Computed values

According to r²SCAN ΔSCF, a Ga atom (neighbours O at 1.82, 1.83, 1.87 and 1.89 Å; nearest metal Ga at 2.97 Å) in amorphous InGaZnO4 (a-InGaZnO4) (no defects, quench #4) (remark: not checked against measurements; a learned potential made the glass) has a core-level Ga 2p binding-energy shift (relative to its element's mean in the defect-free film) of -0.08 eV.